Computed values

crystal; system; method; remark; weakening of adsorption relative to the clean surface (positive if weaker) [eV]
HI on CH2CHCH2-precovered Ru(0001) (2.9 CH2CHCH2/nm²); 1.02 nm² cell; optB88-vdW//rev-vdW-DF2; "the same calculation in rev-vdW-DF2 missed its lab check on clean surfaces; an adsorbed state may be short-lived"; 0.07